Computed values

compound  system  method  remark  E_seg(La) relative to mid-slab sites (negative if the segregated site is preferred) [eV per La]
a free-standing (100) film of 6 cation layers cut from polar orthorhombic (Pca21) Hf0.5Zr0.5O2  polar axis c, Hf and Zr in alternate planes, 1×2 cell, bare, doped with 2 La for Hf and 1 O vacancy per 51 Å² cell, dopants in the outermost cation layer at the face with the lower vacuum level before doping  one-shot HSE06 on r2SCAN+rVV10 orbitals and geometries  the same calculation in r2SCAN+rVV10 missed its lab check; the doped film is only metastable; the doped film is only metastable with the dopants in the middle  -1.234
free-standing (-111) slab of monoclinic (P21/c) HfO2 with 6 cation layers  bare, doped with 2 La for Hf and 1 O vacancy per 44 Å² cell, dopants in the second cation layer  r2SCAN+rVV10  this method missed its lab check  -0.259
a free-standing (100) film of 6 cation layers cut from polar orthorhombic (Pca21) ZrO2  polar axis c, 1×2 cell, bare, doped with 1 La for Zr and 1 interstitial H per 51 Å² cell, dopants in the outermost cation layer  LDA on r2SCAN+rVV10 geometries  the same calculation in r2SCAN+rVV10 missed its lab check; the doped film is only metastable  -2.347